C solute at the Σ5(210)[001] STGB in bcc Mo, one solute atom per 0.89 nm²
functional: r²SCAN
remark: only its sign was checked against measurements
effect of solute on work of separation, per solute atom, Rice-Wang (positive = cohesion-enhancing, negative = embrittling), ground-state solute site on either fracture surface: -0.20 eV
change in work of separation per unit area (solute at its most stable site on either fracture surface): -0.04 J/m2